{"compound": "regular O site near the interface between amorphous InGaZnO4 and amorphous SiO2 on top of it", "system": "0.1 Å into the amorphous SiO2 from interface 2, total charge +1, reaction: O-H → H on another O, sought towards the channel's middle", "method": "HISS + transition-state theory with a kT/h prefactor", "remark": "one path at one site in one model; not checked against measurements", "log10(k_forward [s⁻¹]), ZPE included, at 125 °C": 3.2, "log10(k_forward [s⁻¹]), ZPE included, at 400 °C": 7.4, "zero-point-corrected log10 of the reverse reaction rate in s⁻¹ at 125 °C": -2.1, "zero-point-corrected log10 of the reverse reaction rate in s⁻¹ at 400 °C": 4.3}
{"compound": "trivalent Si center back-bonded to two N atoms and one O atom near the Si(001)/Si4O5N2 interface", "system": "1.9 Å into the amorphous Si4O5N2 from interface 1, total charge 0, reaction: Si• + H2 → Si-H + H", "method": "HISS + transition-state theory with a kT/h prefactor", "remark": "one path at one site in one model; not checked against measurements", "log10(k_forward [s⁻¹]), ZPE included, at 125 °C": 6.2, "log10(k_forward [s⁻¹]), ZPE included, at 400 °C": 9.2, "zero-point-corrected log10 of the reverse reaction rate in s⁻¹ at 125 °C": 10.3, "zero-point-corrected log10 of the reverse reaction rate in s⁻¹ at 400 °C": 11.6}